Formula & Symmetry & Case & Functional & Remark & Result \\
\hline
bare (2×1) surface of three epitaxial Ge layers on Si(001) & - & reaction SiH2Cl2(g) → SiHCl2* + H* (dissociative adsorption) at the two atoms of one dimer (bare Ge and bare Ge), A = 2.36 nm² per surface cell & transition-state theory on r2SCAN+rVV10 & this method missed its lab check on barriers & lg(k/s⁻¹), adsorbed state → TS, at 800 °C 9.3; lg(k/s⁻¹), adsorbed state → TS, at 1000 °C 9.7 \\
a-InGaZnO4 obtained at a quenching rate of 3 K ps⁻¹ & - & In atom (neighbours O at 2.07, 2.15, 2.16, 2.24 and 2.38 Å; nearest metal Zn at 3.00 Å; 4.3 Å from the defect) at an O vacancy (charge +1; the missing O was bonded to 3 In and 1 Zn; nearest metals In at 2.1 Å, Zn at 2.2 Å, In at 2.6 Å, In at 3.1 Å and In at 3.3 Å) & r2SCAN & a learned potential made the glass; it may ionize in a larger cell; this form is never the stable one in HSE06 & spin-up minus spin-down s-electron count in the atomic PAW sphere 0.008 electrons; p-projected spin density integrated over the atomic PAW sphere 0.000 electrons; d-orbital spin population in the atom's PAW sphere 0.001 electrons \\
additional F atom in a-TiSi & - & mean of the supercells, without zero-point correction & RPBE on rescaled r2SCAN geometries & not checked against measurements; a saddle's energy may be too low, if the glass itself settled; for H in metallic glasses such barriers are mostly above the measured ones; a learned potential made the glass & activation energy Qp for permeation from gaseous F2 on a per-atom basis -0.95 eV \\
hydrogen interstitial (H_i) in amorphous In-Ga oxide with In:Ga = 3:1 & - & site-averaged & HSE06 (relaxed in HSE06) & a learned potential made the glass; probably too shallow; leaves out levels buried in the valence band, so may be too shallow; some of its traps are shallow in r2SCAN, and may ionise in a larger cell & filled Kohn-Sham level of H relative to the conduction band minimum, charge -1 -1.76 eV \\
free pair of neutral chromium and iridium atoms & - & lowest electronic state found, relative to the separated-atom limit & scalar-relativistic PBE0 & not checked against measurements & energy relative to the separated atoms at R = 0.7 Å 700.8 eV; energy relative to the separated atoms at R = 0.8 Å 395.1 eV; energy relative to the separated atoms at R = 0.9 Å 229.3 eV \\
fcc Cu & - & r²SCAN geometry & HSE06 & - & ⟨vF⟩ 14.7 ×10⁵ m/s \\
a-Al2O3 (7.2 OH/nm²) & - & reaction O-H* + MoOF4 → O-MoOF3* + HF, A = 1.11 nm² per cell & optB88-vdW//r2SCAN+rVV10 & r2SCAN+rVV10 missed its lab check on barriers; one patch of a glass that a learned potential made; other bonds change too; the slab has a lower form & apparent barrier (transition state vs. separated reactants) -1.21 eV \\
NH2- and H-passivated Si(100)-2×1 with one of each per dimer, lined up on opposite sides of the dimer row & - & reaction N-H* + AlMe3 → N-AlMe2* + CH4 (first ligand exchange), in-plane supercell area of 1.18 nm² & HSE06-D3(BJ)//r2SCAN+rVV10 & r2SCAN+rVV10 missed its lab check on barriers & activation energy from the adsorbed state 1.13 eV; ΔE‡ relative to separated reactants -0.28 eV; ΔE‡_rev (adsorbed products → TS) 1.20 eV \\
bare (0001) face of ruthenium & - & reaction HfI4 → HfI3* + I* at a full inhibitor layer of trimethoxy(propyl)silane (bound by Si(nPr)(OMe)3 → SiC6H15O3* + ½ H2; 1.9 per nm²), A = 1.57 nm² per cell & rev-vdW-DF2//r2SCAN+rVV10 & not checked against measurements; other bonds change too; the inhibitors move aside, over an unknown barrier & reaction energy from the separated reactants to the adsorbed products -2.84 eV \\
NiAl & Pm-3m & (5 4 -1) facet, miscut from (110), without reconstruction & RPBE on rescaled PBEsol geometries & not checked against measurements & electron work function 4.51 eV \\
gaseous Sn(acac) & - & name: (acetylacetonato)tin & ωB97M-V without VV10//ωB97X-D3(BJ) & - & μ 2.99 D \\
amorphous gallium-zinc oxide (1:5 Ga:Zn) & - & O atom (bonded to 3 Zn; 1.79 Å from the defect) at interstitial H (charge -1; as a hydroxyl; nearest metals Ga at 2.4 Å, Zn at 2.5 Å, Zn at 2.5 Å, Zn at 2.6 Å and Zn at 3.0 Å) & HSE06 on r2SCAN geometries & such values missed their lab check; a learned potential made the glass; it may ionize in a larger cell; metals trap two of the electrons, and in HSE06 such forms are almost never as stable as charge +1; includes a lasting rearrangement of the glass & ¹⁷O quadrupolar coupling constant C_Q 3.65 MHz \\
AlN & P6_3mc & wurtzite phase, under pure shear stress on the (11-20) plane in the [0001] direction & r2SCAN & - & ε⊥ (normal to the slip plane) at shear strain γ = 1.4% 0.0 %; ε⊥ (normal to the slip plane) at shear strain γ = 3.5% -0.1 %; ε⊥ (normal to the slip plane) at shear strain γ = 7% -0.3 %; ε⊥ (normal to the slip plane) at shear strain γ = 10.5% -0.6 %; ε⊥ (normal to the slip plane) at shear strain γ = 14% -1.1 %; ε⊥ (normal to the slip plane) at shear strain γ = 17.5% -1.8 % \\
atomic H adlayer on N-terminated ε-TaN(10-11) & - & in-plane cell area 1.12 nm² & rev-vdW-DF2 & - & work function at a coverage of 23.2 per nm² 5.41 eV; average net Bader charge on each adsorbate at 23.2 nm^-2 -0.21 e \\
I⁻ production by DEA to gas-phase GeH2I with GeH2 as the neutral fragment & - & - & ωB97M-V//ωB97X-D3(BJ) & not checked against measurements & thermochemical reaction threshold ΔE(0 K) -1.23 eV \\
the reaction CF2* → CF* + F* on Co(0001) & - & - & rev-vdW-DF2 & - & breaking C-F bond distance at the TS 1.79 Å; magnitude of the imaginary vibrational wavenumber at the saddle point, slab kept rigid 321 cm^-1; net atomic Bader charges summed over the adsorbate in the transition state -0.74 e; zero-point energy correction to the forward activation energy -0.03 eV \\